[r²SCAN] Ti_Ni substitutional defect at the (111) twin boundary of MnP-type NiSi, solute concentration per unit boundary area: 0.88 nm⁻² (remark: not checked against measurements): segregation energy from the same sort of site in bulk NiSi (negative if bound) (most stable site) = -1.51 eV